Computed values

antiferroelectric orthorhombic NaNbO₃ (No. 57)
functional: HSE06
calculated band gap E_g: 3.87 eV
experiment: band gap 3.48 eV

inverse spinel Mg₂SnO₄ (No. 74)
functional: HSE06
calculated band gap E_g: 4.53 eV

BiAlTeO₆ (No. 149)
functional: HSE06
calculated band gap E_g: 3.88 eV

magnesium manganese chromium telluride (MgMn₂Cr₂Te₅) (No. 194)
functional: r2SCAN
calculated band gap E_g: 0.00 eV

CuZrNS (No. 166)
functional: HSE06
calculated band gap E_g: 1.44 eV

GdAl23GeSi5O48 (P1)
functional: HSE06
calculated band gap E_g: 5.98 eV

barium tungsten selenide (BaWSe₄) (No. 62)
functional: HSE06
calculated band gap E_g: 1.61 eV

Hf2TeS3 (P-3m1)
functional: r2SCAN+rVV10
calculated band gap E_g: 0.34 eV

cesium gallium aluminum telluride (Cs₂GaAlTe₄) (No. 15)
functional: HSE06
calculated band gap E_g: 2.41 eV

lutetium aluminum oxide (Lu₁₇Al₁₅O₄₈) (No. 2)
functional: r2SCAN
calculated band gap E_g: 6.13 eV

Sr5Bi2Te2 (R-3m)
functional: HSE06
calculated band gap E_g: 1.98 eV

BaSrGeSi₃ (No. 62)
functional: r2SCAN
calculated band gap E_g: 0.98 eV

Cs2InGaF6 (R3)
functional: HSE06
calculated band gap E_g: 5.20 eV

tungsten lead arsenide (W₉PbAs₂) (No. 123)
functional: r2SCAN
calculated band gap E_g: 0.00 eV

Sr3Ge2Te6 (R-3c)
functional: HSE06
calculated band gap E_g: 1.70 eV

cesium beryllium aluminum telluride (CsBeAlTe₃) (No. 15)
functional: HSE06
calculated band gap E_g: 2.82 eV

magnesium zinc telluride (Mg₂ZnTe₃) (No. 9)
functional: DD-r2SCANH with spin-orbit coupling
calculated band gap E_g: 3.26 eV

LaMg2TaO6 (P42/n)
functional: HSE06
calculated band gap E_g: 5.62 eV

InGa₅Se₄S₂ (No. 8)
functional: HSE06
calculated band gap E_g: 2.13 eV

wurtzite AlP
functional: evGW0
calculated band gap E_g: 3.14 eV
experiment: AlP (cubic, F-43m): band gap 2.4 eV (298 K)

R-Nb₂O₅ (No. 12)
functional: HSE06
calculated band gap E_g: 3.73 eV
experiment: Nb2O5 (phase not stated): band gap 3.4 eV (n-type)

Sn₃O₂F₂ (No. 43)
functional: HSE06
calculated band gap E_g: 1.73 eV

potassium aluminum selenide (KAlSe₂) (No. 140)
functional: HSE06
calculated band gap E_g: 3.93 eV

K₄O(SO₄) (No. 36)
functional: r2SCAN+rVV10
calculated band gap E_g: 1.96 eV

BiZn7O3F13 (P21/m)
functional: r2SCAN+rVV10
calculated band gap E_g: 0.97 eV

baryte (BaSO₄)
functional: an optimally tuned hybrid with spin-orbit coupling
calculated band gap E_g: 10.30 eV

BS (No. 12)
functional: HSE06
calculated band gap E_g: 3.43 eV
experiment: BS (rhombohedral (r-BS), R-3m): optical gap 3.1 eV (powder, absorption onset at 400 nm, p-type, UV-vis absorption)

AgCuSb2S4 (C2/c)
functional: HSE06
calculated band gap E_g: 2.11 eV

nickel platinum silicide (Ni₇PtSi₈) (No. 2)
functional: r2SCAN
calculated band gap E_g: 0.00 eV

rubidium tin oxide (Rb₂Sn₂O₃) (No. 166)
functional: HSE06
calculated band gap E_g: 1.75 eV

Zn₅I₂O₁₂ (No. 146)
functional: HSE06
calculated band gap E_g: 2.59 eV

intermetallic Ba₂Y₈Fe₁₃ (No. 164)
functional: r2SCAN
calculated band gap E_g: 0.00 eV